Computed values

## clean rutile TiO₂(110), Cl atom (in Cl3Si; bonded to Si; Cl-Si 2.01 Å; one of 2 alike) of the adsorbed product of the step Si2Cl6 → SiCl3* + SiCl3* (SiCl3 = trichlorosilyl), adsorbate coverage of 0.87 per nm²
r2SCAN ΔSCF on r2SCAN+rVV10 geometries results
remark: not checked against measurements; the product may have lower forms
chemical shift ΔEb of the chlorine 2p3/2 binding energy relative to chlorine bonded to silicon in Si₂Cl₆ vapour: -1.04 eV
initial-state component of the Cl 2p3/2 binding energy shift with respect to Cl bound to Si in gaseous Si₂Cl₆: -0.06 eV
core-hole screening part of the Cl 2p3/2 CLS relative to Cl bonded to Si in an isolated Si₂Cl₆ molecule: -0.98 eV

## fluorinated (-111) face of monoclinic-phase HfO₂ carrying 18.3 fluorine atoms per square nanometer, Cl atom (bonded to Mo; one of 4 alike) of intact adsorbed MoOCl4, adsorbate coverage of 0.76 per nm²
PBEsol ΔSCF on r2SCAN+rVV10 geometries results
remark: not checked against measurements; the surface is metastable, as it has a lower form
chemical shift ΔEb of the chlorine 2p3/2 binding energy relative to chlorine bonded to molybdenum in MoOCl₄ vapour: -1.21 eV